Computed values

gallium mononitride, complex formed by a H interstitial defect and Al on the Ga site, net magnetization 1 μB (q = 0), 0 μB (q = -1) by DFT (r2SCAN) (remark: one charge is never the lowest (negative U); the pair isn't bound at some charges; this method missed its lab check) -> acceptor ionization energy (0/-1) 1.38 eV, acceptor level (0/-1) below Ec 0.99 eV
reactant complex (RC) of the silylation WOF4(g) + SiH2Cl2(g) → WO(SiHCl2)F3(g) + HF(g), calculated as a singlet by r2SCAN-D4//ωB97X-D3(BJ) (remark: not checked against measurements) -> H_rel (298 K, separated reactants as zero) -27.0 kJ/mol
gallium monoarsenide, complex formed by a Ga vacancy defect and Si on the Ga site, charge 0, spin 1, about C1 symmetry, nucleus: As with 1 Si at 2.36 Å and 2 Ga at 2.46 to 2.48 Å, 3.9 Å from the atom with the most spin by hybrid DFT (HSE06) (remark: the ground state is unsure; the sign means little, as η is near 1) -> ⁷⁵As nuclear quadrupole coupling constant 75.4 MHz, η_EFG 0.97
outdiffusion of fluorine at the IrSi(011) surface with Si termination, cell axes ordered b < a < c, 5.1 atoms/nm² of F (4 per cell), weakest-bound adatom, from the most stable site no deeper than 2.15 Å out to the most stable surface site, remaining adatoms on the surface by BEEF-vdW on rescaled rev-vdW-DF2 geometries (remark: not checked against measurements; a host atom moved far off its site; a lower route may have been missed) -> overall activation barrier Ea (not ZPE-corrected) 1.63 eV
the reaction chd* → cyclo[CH2CHCHCHCHCH]* + H* on Mo(110) precovered with 2.3 acac per nm², 1.75 nm² cell, acac: acetylacetonate, chd: 1,3-cyclohexadiene by rev-vdW-DF2 (remark: this method missed its lab check on clean surfaces' barriers; the layer has a lower arrangement that the search missed; the clean surface's cell may differ in width) -> transition-state destabilisation relative to the clean surface, both energies referenced to the gas (positive = less stable) 1.16 eV
H/Ru(0001) (1 ML, fcc hollow), N atom (in a molecule with no bond to the surface; bonded to 2 C and Hf; one of 3 alike) of intact adsorbed HfCp(NMe2)3, adsorbed at a surface density of 0.99 × 10¹⁴ per cm² by r2SCAN ΔSCF on r2SCAN+rVV10 geometries (remark: not checked against measurements; at best metastable, as a reacted form is lower) -> core-level N 1s binding-energy shift (relative to N bonded to 2 C and Hf in gaseous HfCp(NMe2)3, a mean over 3 such atoms, after adding the adsorbate-free surface's work function) -0.63 eV, initial-state part of the N 1s shift (relative to N bonded to 2 C and Hf in gaseous HfCp(NMe2)3, a mean over 3 such atoms, after adding the adsorbate-free surface's work function) 0.97 eV, final-state (screening) part of the N 1s shift (relative to N bonded to 2 C and Hf in gaseous HfCp(NMe2)3, a mean over 3 such atoms, after adding the adsorbate-free surface's work function) -1.60 eV
Ni(111) whose terrace holds 1.2 I atoms per nm², etch step *Ni + *I → NiI(g) (the Ni is an adatom, and takes I from the terrace), 0.83 nm² supercell by r2SCAN+rVV10 (remark: the open-shell product is less sure) -> zero-point correction to the reaction energy to the separated products -0.03 eV
Li/In co-doped rocksalt ZnO with 25% Li and 25% In on the cation sites, fully relaxed, single Zn24Li12In12O48 SQS by DFT (LDA) (remark: the same calculation in r2SCAN+rVV10 missed its lab check) -> ΔE vs. wurtzite (B4) -29.8 meV per formula unit
O vacancy with 2 La in place of 2 Hf beside it near the interface of orthorhombic HfO2(100) on amorphous SiO2, in orthorhombic HfO2, 0.3 Å from interface 1 by TASK (remark: one site in one model; involves a charge at which the stack's own anions bond to each other; the same calculation in HSE06 missed its lab check) -> ε(+2/0) − E_VBM (orthorhombic HfO2) 0.46 eV
Zr substituting for one Ta atom at a depth of 1.2 Å in Si-terminated TaSi2(10-12) by BEEF-vdW on rescaled rev-vdW-DF2 geometries (remark: the same calculation in rev-vdW-DF2 missed its lab check on pure metals) -> substitution energy of Zr for Ta relative to bulk Zr and bulk Ta -0.54 eV, energy of the impurity at this site relative to the same kind of site 4.2 Å deep (negative means more stable here) -0.52 eV
amorphous In-Ga oxide (In:Ga = 1:1), metal atom (of those within 4 Å) whose 1s level changes most at an O vacancy (charge +2) by DFT (r2SCAN) (remark: such values missed their lab check; a learned potential made the glass; some sites include a lasting rearrangement of the glass) -> ⁷¹Ga nuclear quadrupole coupling constant C_Q (mean absolute value, 11 sites with Ga in that position) 21.6 MHz, lowest gallium-71 quadrupolar coupling magnitude C_Q across 11 sites where the atom is gallium 7.8 MHz, greatest absolute value of e²qQ/h (C_Q) for ⁷¹Ga among 11 such sites occupied by gallium 35.8 MHz, 1σ variability of the ⁷¹Ga QCC magnitude (C_Q) among 11 Ga sites 9.4 MHz, average absolute C_Q of ⁷¹Ga, 5 sites with 4 O neighbours 26.3 MHz, average absolute C_Q of ⁷¹Ga, 6 sites with 5 O neighbours 17.6 MHz
H at the Σ3 (111) symmetric tilt boundary about [1-10] in bcc W, interstitial site, solute coverage 1.44 atoms/nm² by PBEsol+SOC + Landauer transport (remark: the same calculation in r2SCAN missed its lab check on pure metals' clean boundaries; may not be converged) -> segregation-induced change in GB specific resistance 0.020 fΩ m², resistance-area product 1.47 fΩ m², mean electron reflection probability 53.8 %, G/A (Landauer) 0.3660 ×10¹⁵ S/m²
monoclinic HfO2 (P21/c), Mg on Hf's site next to Nb on Hf's site, charge 0, spin 1/2, about C1 symmetry, nucleus: O with 3 Hf at 2.05 to 2.19 Å, 2.63 Å from the atom with the most spin by r2SCAN on HSE06 geometries (remark: this charge is never the stable one; in a test radical the isotropic part was over 25% off the all-electron value) -> isotropic hyperfine parameter a for ¹⁷O -18.7 MHz, anisotropic ¹⁷O hyperfine coupling constant b (A∥ = a + 2b) -13.8 MHz
α-cristobalite SiO2(101) with 4.9 single silanols per nm², O atom (in C8H24N4O3Ta; bonded to H and O) of the adsorbed product of the step O-Ta(NMe2)4* + O3 → O-Ta(NMe2)3(NMeCH2-OOOH)* (earlier: Ta(NMe2)5 binds at O-H and loses NMe2 as HNMe2), coverage 0.61 per nm² by r2SCAN on r2SCAN+rVV10 geometries (remark: the product may have lower forms) -> atoms-in-molecules (AIM) charge on O in the ground state -0.56 e
Al0.25Ga0.75N grown pseudomorphically on GaN(0001), N atom (bonded to 4 Ga at 1.98 to 2.13 Å and 1 Al at 2.21 Å; 4.9 Å from the defect's centre; 1.2 Å into the Al0.25Ga0.75N from the interface at the Ga face (0001) of GaN) at an N vacancy (charge +3; 6.1 Å into the Al0.25Ga0.75N from the interface at the Ga face (0001) of GaN) in a stack by HSE06 ΔSCF (remark: atoms' shifts narrowly missed their lab check; one small model of the interface; the alloy is an ordered stand-in; includes this model's interface dipole) -> N 1s core-level shift (CLS) from the mean binding energy inside the GaN in the absence of the defect 1.23 eV
aqueous conversion of [Ce(C2H7O7P2)(H2O)7]³⁺ (tricapped trigonal prismatic, singlet, ligand bound by 2 phosphoryl O, protonated at alcohol O and phosphoryl O ×3) to [Ce(C2H7O7P2)(H2O)8]³⁺ (capped square antiprismatic, singlet, ligand bound by 1 phosphoryl O, protonated at alcohol O and phosphoryl O ×3), balanced by liquid water; ligand, in any protonation state: 1-hydroxyethane-1,1-diphosphonate by PBE0-D3(BJ)/SMD//B3LYP-D4 with no outer waters (remark: not checked against measurements) -> ΔG⦵ at 25 °C 22.3 kJ/mol